Simulation summary

Task: estimate the r2SCAN+D3(BJ) result for ordered In0.5Al0.5Cl3 (C2, No. 5) (remark: without LO-TO splitting).
Answer: highest optical phonon frequency at Γ 374 cm⁻¹

Task: estimate the PBEsol result for Cd3Hg2S4Te (Imm2).
Answer: calculated band-gap energy 0.00 eV

Q: What does TPSS give for Ti4Ni3Cu (Pmmm, No. 47)?
A: The calculated band-gap energy is 0.00 eV.

Task: estimate the r²SCAN result for Ti2W3 (R-3m, No. 166).
Answer: average volume per atom 15.9 Å^3/atom

Task: estimate the r²SCAN result for CuNiO2 (C2/m) (+1% biaxial strain in the (001) plane) (remark: doubtful).
Answer: distance from copper to the furthest atom in its first coordination sphere 1.970 Å and strain perpendicular to the (001) plane -0.847 %

Q: What does PBEsol give for Ti3MoCuNi (I4/mmm, No. 139) ((110) biaxial strain, ε = +2%) (remark: without LO-TO splitting)?
A: The highest optical phonon frequency at Γ is 278 cm⁻¹.

Q: What does HSE06 give for In3Al4Sb7 (R3m)?
A: The mass density is 4.883 g/cm3, the mean nearest-neighbour distance is 2.702 Å, the a is 4.474 Å, the lattice parameter c is 76.80 Å and the mean distance d_avg of the 4 nearest atoms from the Sb site is 2.742 Å.

Task: estimate the HSE06 result for KTlH2I4 (I422, No. 97).
Answer: ΔEf -0.64 eV atom⁻¹

Task: estimate the optB88-vdW result for Cu2Ge (P-62m).
Answer: calculated band-gap energy 0.00 eV

Task: estimate the LDA result for Li3TaSe2Te2 (Cmm2) (remark: doubtful).
Answer: me* 1.36 m0

Task: estimate the PBEsol result for Sc2GaAl2N5 (R3m).
Answer: ΔEf -1.33 eV atom⁻¹

Q: What does r2SCAN-L give for SrMg2Sn2 (I4/mmm)?
A: The ΔEf is -0.47 eV atom⁻¹.